Computed values

Calculations on Ta on Ti's site in rutile TiO2 (P42/mnm) (net spin 0 μB at charge +1 and 1 μB at charge 0) with HISS (remark: depends on the cell's size) yield a mass-weighted displacement ΔQ between charge states +1 and 0 of 1.31 amu^½ Å and a peak atomic displacement for the +1/0 charge-state pair of 0.11 angstrom.

With ωB97M-V/SMD//B3LYP-D4, we obtain for the aqueous cleavage of the Ta-N bond of TaO(OH)2-NHTaO(OH)2 (a cluster model of the oxidised surface of a nitride of Ta) by H3PO4 (3 further explicit waters, etchant at 1 mol/L, a path on which the metal first binds the new group) (remark: this method missed its lab check; another path, with a much lower barrier, may be taken instead; rough, as its top isn't a saddle; the metal has fewer neighbors than in many solids, so may react far more easily than its film; the metal may hold too few waters; ωB97M-V's barriers on metals are below measured ones; forms with a further bridge, which can be much lower, were left out) an overall free-energy barrier ΔG‡ (25 °C, largest climb from the reactants or any earlier minimum) of 42.9 kJ mol⁻¹ and a log10 k (Eyring, per bond, k in s⁻¹, 25 °C, 1 M etchant) of 5.3.